{"formula": "low-density amorphous InGaZnO4 (4.75 g/cm³)", "case": "O atom (bonded to 1 In, 1 Ga and 2 Zn; 2.67 Å from the defect) at an O vacancy (charge +2; the missing O was bonded to 2 In, 1 Ga and 1 Zn; nearest metals Ga at 2.1 Å, In at 2.2 Å, In at 2.7 Å, Zn at 2.9 Å and Ga at 3.1 Å)", "xc": "HSE06 on r2SCAN geometries", "remark": "such values missed their lab check; a learned potential made the glass; includes a lasting rearrangement of the glass", "¹⁷O quadrupolar coupling constant C_Q [MHz]": 2.06}